formula & symmetry & system & method & result \\
\hline
Ni3ZnC & Pm-3m & - & r²SCAN & near-Fermi-level density of states (DOS, window half-width ≈ 0.2 eV) 0.912 states/eV per atom \\
hexagonal trinickel nitride & - & biaxially strained by +2.4% in the (10-10) plane, cell otherwise fixed & BEEF-vdW & near-Fermi-level density of states (DOS, window half-width ≈ 0.2 eV) 0.703 states/eV per atom; strain energy per atom 13.48 meV atom⁻¹; mean in-plane normal stress in the tension-positive convention 8.273 GPa \\